Within PBEsol, YCu2Ga2 (space group P4/nmm) is found to have a DOS within ~0.2 eV of E_F of 0.463 states/eV per atom.
Within vdW-DF3-opt1, Zn3AuSr(100) (space group I4mm, #107) (8.5 Å thick film) is found to have a DOS within ~0.2 eV of E_F of 0.558 states/eV per atom.